DFT results

We ran r2SCAN-L on tetragonal RhScLaSi2 [I-4m2, tetragonal] and found that its computed energy band gap is 0.00 eV.

We ran PET-OMAD-S (machine-learned potential) on orthorhombic GaPt5 [Cmmm, orthorhombic] and found that its average volume per atom is 14.8 Å³ per atom.

We ran MACE-MPA-0+D3(BJ) (machine-learned potential) on monoclinic NbAlO4 [P2/c, monoclinic] and found that its formation energy per atom is -2.94 eV/atom.

When trigonal Cd5MgS2Te4 [P3m1, trigonal] (1.5 GPa) is calculated with PET-OMAD-S (machine-learned potential), the softest optical mode frequency at q = 0 (negative if unstable) is 18.71 cm-1.